DD-PBE0 on HSE06 geometries run on gallium nitride, gallium–nitrogen divacancy (v_Ga–v_N), charge +2, spin 1, about Cs symmetry, nucleus: Ga with 4 N at 1.93 to 1.95 Å, 1.93 Å from the atom with the most spin, mean of 2 alike (remark: the isotropic part lacks core polarization) finished: ⁶⁹Ga isotropic hyperfine coupling = -47.0 MHz, ⁶⁹Ga anisotropic hyperfine parameter b (A∥ = a + 2b) = 0.41 MHz
PBEsol on HSE06 geometries run on gallium phosphide, P interstitial, charge 0, spin 1/2, about Cs symmetry, nucleus: Ga with 4 P at 2.33 to 2.41 Å, 2.78 Å from the atom with the most spin, mean of 2 alike (remark: the isotropic part lacks core polarization) finished: ⁶⁹Ga isotropic hyperfine coupling = 32.6 MHz, ⁶⁹Ga anisotropic hyperfine parameter b (A∥ = a + 2b) = -1.54 MHz
r²SCAN on HSE06 geometries run on beta-Ga2O3 (space group C2/m), C on O's site next to interstitial H, charge 0, spin 1/2, on the O site with 3 Ga at a mean 1.91 Å, about Cs symmetry, nucleus: Ga with 4 O at 1.83 to 1.87 Å, 3.51 Å from the atom with the most spin, mean of 2 alike (remark: this charge is never the stable one; the isotropic part lacks core polarization; in a test radical the isotropic part was over 25% off the all-electron value) finished: ⁶⁹Ga isotropic hyperfine coupling = -8.42 MHz, ⁶⁹Ga anisotropic hyperfine parameter b (A∥ = a + 2b) = 0.32 MHz
PBEsol on HSE06 geometries run on InGaZnO4 (space group P2/m), Sn on In's site next to Zn on Ga's site, Ga and Zn ordered in rows, charge +1, spin 1/2, on the In site with 6 O at a mean 2.19 Å, about Cs symmetry, nucleus: Ga with 5 O at 1.89 to 2.00 Å, 1.94 Å from the atom with the most spin (remark: not a gapped ground state in this method; the isotropic part lacks core polarization) finished: ⁶⁹Ga isotropic hyperfine coupling = -45.3 MHz, ⁶⁹Ga anisotropic hyperfine parameter b (A∥ = a + 2b) = 0.11 MHz
DD-PBE0 on HSE06 geometries run on gallium arsenide, interstitial C, charge +1, spin 1/2, about C2v symmetry, nucleus: Ga with 1 C at 1.90 Å and 2 As at 2.36 Å, 1.9 Å from the atom with the most spin (remark: the isotropic part lacks core polarization) finished: ⁶⁹Ga isotropic hyperfine coupling = -96.6 MHz, ⁶⁹Ga anisotropic hyperfine parameter b (A∥ = a + 2b) = -0.96 MHz